Simulation summary

[revTPSS] Sr2IrVO6 in I4/m (remark: doubtful: the gap is so narrow that the bands may be inverted): electron effective mass = 0.56 m₀
[r²SCAN+rVV10] InB2N3 in Fmm2: electron effective mass = 0.42 m₀
[vdW-DF-cx] La2Mn2O7 in Fd-3m: electron effective mass = 1.15 m₀
[rev-vdW-DF2] Ge2SSe in Pmn21, +1.6% biaxial strain in the (010) plane (remark: doubtful): electron effective mass = 0.28 m₀
[PBEsol] ordered W0.5Mo0.5Te2, atomically thin sheet (remark: doubtful): electron effective mass = 0.50 m₀
[PBE] Zr2PbSrO6 in I4mm, on the lattice of SrPbTi2O6: electron effective mass = 0.38 m₀
[LDA] ordered AlP0.25As0.75 in Cm, on the lattice of Ga4PAs3 (remark: doubtful): electron effective mass = 0.33 m₀
[PBEsol] In2Ga2P3As in Pmm2, +2% uniaxial strain along [100]: electron effective mass = 0.05 m₀